Calculated properties

| Formula | Space group | Functional | Result |
|---|---|---|---|
| Co2SrF6 | P-31m | r²SCAN+U | rms atomic displacement of strontium per Cartesian direction at 298 K 0.097 Å; rms atomic displacement of cobalt per Cartesian direction at 298 K 0.097 Å; rms atomic displacement of fluorine per Cartesian direction at 298 K 0.130 Å |
| CsCl-type MgSc | - | r2SCAN meta-GGA | rms atomic displacement of scandium per Cartesian direction at 298 K 0.108 Å; rms atomic displacement of magnesium per Cartesian direction at 298 K 0.110 Å |
| perovskite NaSbO3 | Pnma | r2SCAN meta-GGA | rms atomic displacement of sodium per Cartesian direction at 298 K 0.098 Å; rms atomic displacement of antimony per Cartesian direction at 298 K 0.048 Å; rms atomic displacement of oxygen per Cartesian direction at 298 K 0.080 Å |
| Al2Ga2GeO8 | C2/m | r2SCAN meta-GGA | rms atomic displacement of gallium per Cartesian direction at 298 K 0.059 Å; rms atomic displacement of aluminum per Cartesian direction at 298 K 0.059 Å; rms atomic displacement of germanium per Cartesian direction at 298 K 0.055 Å; rms atomic displacement of oxygen per Cartesian direction at 298 K 0.068 Å |